At the B3LYP-D4/C-PCM with 12 explicit outer waters level, [Ta(H$_3$SiO$_4$)$_2$(OH)$_3$(H$_2$O)] in water (octahedral, singlet, ligand bound by 2 O, protonated at O ×6; ligand, in any protonation state: silicate) shows a mean tantalum–ligand oxygen bond length of 1.966 angstrom, a mean Ta–OH bond distance of 1.965 angstrom, a mean Ta–O(H2O) bond length of 2.294 angstrom, a number of H-bonds donated by the solute to the outer waters of 7 and a total number of HBs accepted from the outer solvating waters of 7.